At the r2SCAN level, monoclinic CuNbO3 in C2/m, no. 12 (under biaxial strain of +2% in the (001) plane, other dimensions fixed) shows a frequency of the lowest Γ-point optical mode (negative values denote imaginary frequencies) of 38.17 cm⁻¹. At the PBEsol level, In5Al2As5Sb2 in R3m shows a frequency of the lowest Γ-point optical mode (negative values denote imaginary frequencies) of 23.21 cm⁻¹, an average κ_L at 300 K of 8.293 W/m-K, a κ_L perpendicular to c at 300 K of 9.663 W/m-K, a phonon thermal conductivity along the c-axis at 300 K of 5.554 W/m-K and a mean κ_lat of the monoisotopic crystal at T = 300 K of 8.316 W/m-K. According to PBEsol, orthorhombic Sr2Ni3 in Immm, no. 71 has a frequency of the lowest Γ-point optical mode (negative values denote imaginary frequencies) of 95.56 cm⁻¹, an electron-phonon coupling constant λ of 0.172 and a 300 K electron mean free path of 10.44 nm. According to HSE06, Pd4ZnCuAl2 in Cmmm has a frequency of the lowest Γ-point optical mode (negative values denote imaginary frequencies) of 34.81 cm⁻¹.